Computed values

We ran r2SCAN+rVV10 on the reaction HfCl4 → HfCl3* + Cl* at a full inhibitor layer of aniline (bound by aniline → C6H6N* + ½ H2; 4.3 per nm²) on bare NiAl(110) (0.92 nm² cell) (remark: not checked against measurements; the inhibitors move aside, over an unknown barrier; the top may be a constrained point on the way into the layer) and found that its apparent barrier (transition state vs. separated reactants) is 0.78 eV, its activation barrier from the adsorbed state is 1.21 eV and its shift of the transition-state energy by the inhibitor, inhibited less uninhibited surface, each at its best site is 1.95 eV. We ran HSE06-D3(BJ)//r2SCAN+rVV10 on the reaction O-H* + MoO2Br2 → O-MoOBr2(OH)* on amorphous Al2O3 surface bearing 7.2 OH groups per nm² (surface cell area 1.11 nm²) (remark: r2SCAN+rVV10 missed its lab check on barriers; one patch of a glass that a learned potential made; the slab has a lower form) and found that its apparent barrier (transition state vs. separated reactants) is -0.78 eV. We ran r2SCAN+rVV10 on the reaction Ru(EtCp)2 → Ru(EtCp)* + EtCp* (Ru(EtCp)2 = bis(ethylcyclopentadienyl)ruthenium) on bare TiN(100) (1.16 nm² cell) (remark: this method missed its lab check on barriers; a structure isn't fully relaxed) and found that its apparent barrier (transition state vs. separated reactants) is 1.11 eV. When the reaction O-H* + Ru(PhEt)(Et-chd) → O-Ru(PhEt)(Et-chd·H)* (Ru(PhEt)(Et-chd) = (1-ethyl-1,4-cyclohexadiene)(ethylbenzene)ruthenium) at a full inhibitor layer of butylphosphonic acid (bound by BuPO3H2 + OH* → PC4H10O3* + H2O; 0.7 per nm²) on methylated a-SiO2 slab modeling SiOCH, bearing 2.8 Si-CH3 groups and 1.4 OH groups per nm² (surface cell area 1.45 nm²) is calculated with rev-vdW-DF2//r2SCAN+rVV10 (remark: not checked against measurements; one patch of a glass that a learned potential made; the slab may have a lower form), the apparent barrier (transition state vs. separated reactants) is 1.00 eV, the activation barrier from the adsorbed state is 1.85 eV, the shift of the transition-state energy by the inhibitor, inhibited less uninhibited surface, each at its best site is 0.45 eV and the ΔEr for forming the adsorbed products from the non-interacting reactants is 0.14 eV. We ran PBE0-D3(BJ) on r2SCAN+rVV10 geometries on the reaction Si-F + HCl → Si-Cl + HF of one molecule with one Si-F bond in fluorosilicate glass (SiOF) with 7% F (modelled as Si36F8O68) (at one 1.58 Å bond picked as typical, with the attacked Si bonded to F at 1.58, O at 1.60, O at 1.60 and O at 1.62 Å, and the leaving F to 1 Si) (remark: barely checked against measurements; the glass is a bond-switching model; probably about 0.2 eV too low, to judge by coupled cluster on molecules) and found that its energy of the transition state with respect to the separated reactants (free molecule and glass) is 1.66 eV and its activation energy relative to the molecule's lowest-energy state next to the bond is 2.09 eV. When the reaction N-H* + Hf(NMe2)4 → N-Hf(NMe2)3* + HNMe2 (first ligand exchange) on amorphous Si3N4 with 4.3 NH2 and 4.3 NH per nm² (1.16 nm² supercell) is calculated with RPBE//r2SCAN+rVV10 (remark: r2SCAN+rVV10 missed its lab check on barriers; its edge-sharing tetrahedra may be unusually reactive; one patch of a glass that a learned potential made), the apparent activation energy (TS relative to the separated reactants) is 1.43 eV, the reverse barrier height with respect to the products in their adsorbed state is 0.41 eV and the overall energy barrier including desorption (largest rise from any state to a later one) is 1.43 eV. We ran rev-vdW-DF2//r2SCAN+rVV10 on the reaction Ru(EtCp)(NC4H4) → C11H12NRu* + H* (by C-H scission; Ru(EtCp)(NC4H4) = (ethylcyclopentadienyl)(pyrrolyl)ruthenium) at a full inhibitor layer of acetic acid (bound by AcOH → C2H3O2* + ½ H2; 7.6 per nm²), less one molecule per cell, on bare Ru(0001) (1.57 nm² cell) (remark: not checked against measurements; the top may be a constrained point on the way into the layer) and found that its apparent barrier (transition state vs. separated reactants) is 1.40 eV, its activation barrier from the adsorbed state is 1.92 eV and its shift of the transition-state energy by the inhibitor, inhibited less uninhibited surface, each at its best site is 4.47 eV. We ran rev-vdW-DF2 on r2SCAN+rVV10 geometries on the reaction Si-C + HF → Si-F + H-C of one molecule with one Si-C bond in amorphous SiOCN (hydrogen content 11 at.%, cell composition Si40O40N18C10H14) (search over bonds of this kind, lowest result) (remark: barely checked against measurements; the glass is a bond-switching model; probably about 0.2 eV too low, to judge by coupled cluster on molecules) and found that its energy of the transition state with respect to the separated reactants (free molecule and glass) is 0.72 eV.